Simulation summary

O vacancy near the interface of HfO2/SiO2 on Si(001) (model 2), 2.4 Å on the a-SiO2 side of interface 3, the second one between SiO2 and HfO2, site bonded to 2 Si atoms by HSE06 (remark: one site in one model; one charge is only metastable; this method missed its lab check) → E(+2/0) − EV, with EV of Si -0.53 eV, (+2/0) charge transition level below the CBM of Si 1.65 eV, +2/0 trap level above the valence band edge of amorphous HfO2 2.22 eV, (+2/0) charge transition level below the CBM of amorphous HfO2 3.34 eV, +2/0 trap level above the valence band edge of amorphous SiO2 3.11 eV, (+2/0) charge transition level below the CBM of amorphous SiO2 4.36 eV
In on Si's site near the interface of HfO2 on Si(001), 3.0 Å into the Si from interface 1, the upper (001) face of Si against HfO2 by r2SCAN (remark: one site in one model; one charge is only metastable; the same calculation in HSE06 missed its lab check) → E(+1/0) − EV, with EV of Si -0.03 eV
nitrogen vacancy (V_N) in the vicinity of the Si3N4/Si(001) interface, d_int = 0.3 Å (in a-Si3N4, from interface #1) by TASK (remark: one site in one model; one charge is only metastable; a nearby site is lower; a lower state of another sort isn't counted; the carrier is trapped on other atoms nearby; the defect moves or rebonds away from this site; the same calculation in HSE06 missed its lab check) → E(+1/0) − EV, with EV of Si -0.28 eV
interstitial O near the Si(001)/Si2N2O interface, 1.8 Å into Si, measured from interface 2, 2 Si bonds (q = 0), 2 Si bonds (q = -2) by HSE06 (remark: one site in one model; one charge is only metastable; this method missed its lab check) → E(0/-1) − EV, with EV of Si 3.70 eV, (0/-1) charge transition level below the CBM of Si -2.58 eV, 0/-1 trap level above the valence band edge of amorphous Si2N2O 5.49 eV, (0/-1) charge transition level below the CBM of amorphous Si2N2O -0.48 eV, E(0/-2) − EV, with EV of Si 2.18 eV, (0/-2) charge transition level below the CBM of Si -1.06 eV
Pt_Si–H near the SiO2-on-Si(001) interface, model 3, z = 3.4 Å into Si, with z = 0 at interface 1 by r2SCAN (remark: one site in one model; one charge is only metastable; not checked against measurements) → E(-1/-2) − EV, with EV of Si 1.01 eV
missing Si atom close to the Al2O3/Si(001) heterointerface, 8.6 Å into the Si from interface 2, the lower (001) face of Si against Al2O3, at a site bonded to 4 Si by TASK (remark: one site in one model; one charge is only metastable; a nearby site is lower; a lower state of another sort isn't counted; not converged with the cell's size; the same calculation in HSE06 missed its lab check) → E(-2/-3) − EV, with EV of Si 1.40 eV